Calculations on the reaction O-InMe2* + H2Se → O-InMe(SeH)* + CH4 (co-reactant's ligand exchange; following O-H* + InMe3 → O-InMe2* + CH4; the grafted In is bonded to one O and one OH of the surface) on (101)-oriented alpha-cristobalite SiO2 with a silanol number of 4.9 OH/nm2 (all single silanols) (simulation box cross-sectional area: 1.63 nm2) with transition-state theory on HSE06-D3(BJ)//r2SCAN+rVV10 (remark: r2SCAN+rVV10 missed its lab check on barriers) yield a log10 reaction rate (s⁻¹ per free site, from the gas, 1 Torr, 100 °C) of -1.3, a log10 reaction rate (s⁻¹ per free site, from the gas, 1 Torr, 200 °C) of -0.6, a log10 reaction rate (s⁻¹ per free site, from the gas, 1 Torr, 300 °C) of -0.2, a log10 reaction rate (s⁻¹ per free site, from the gas, 1 Torr, 400 °C) of 0.2, a log10 of the rate constant (s⁻¹) for reaction from the adsorbed state at 100 °C of 2.0 and a log10 of the rate constant (s⁻¹) for reaction from the adsorbed state at 200 °C of 3.9.

Calculations on the reaction N-H* + SiMe2Cl2 → N-SiMe2Cl* + HCl (first ligand exchange) on β-Si3N4(0001) with 6.0 NH2 and 6.0 NH per nm² (1.50 nm² cell) with transition-state theory on HSE06-D3(BJ)//r2SCAN+rVV10 (remark: r2SCAN+rVV10 missed its lab check on barriers) yield a log10 reaction rate (s⁻¹ per free site, from the gas, 1 Torr, 100 °C) of -3.6, a log10 reaction rate (s⁻¹ per free site, from the gas, 1 Torr, 200 °C) of -3.0, a log10 reaction rate (s⁻¹ per free site, from the gas, 1 Torr, 300 °C) of -2.5, a log10 reaction rate (s⁻¹ per free site, from the gas, 1 Torr, 400 °C) of -2.2, a log10 of the rate constant (s⁻¹) for reaction from the adsorbed state at 100 °C of 2.3 and a log10 of the rate constant (s⁻¹) for reaction from the adsorbed state at 200 °C of 4.2.

With transition-state theory on HSE06-D3(BJ)//r2SCAN+rVV10 with a ωB97M-V cluster correction, we obtain for the etch step (*Ge)2(*GeH)Ge(OH) + H2O(g) → (*Ge)2Ge(OH)2 + *GeH2 (H2O breaking the Ge-Ge dimer bond) on Ge(100)-(2×1), with one OH and one H on each dimer, and every OH on the same side of the row (at the Ge that starts bonded to O at 1.80, Ge at 2.44, Ge at 2.45 and Ge at 2.51 Å, whose 2.51 Å bond breaks, 1.28 nm² cell) (remark: r2SCAN+rVV10 missed its lab check on barriers) a log10 reaction rate (s⁻¹ per free site, from gas, 1 Torr, 25 °C) of -10.7, a log10 reaction rate (s⁻¹ per free site, from gas, 1 Torr, 250 °C) of -5.4, a log10 reaction rate (s⁻¹ per free site, from gas, 1 Torr, 600 °C) of -2.4, a log10 of the rate constant in s⁻¹ for reaction from the adsorbed state at 25 °C of -10.3, a log10 of the rate constant in s⁻¹ for reaction from the adsorbed state at 250 °C of -1.0 and a log10 of the rate constant in s⁻¹ for reaction from the adsorbed state at 600 °C of 3.9.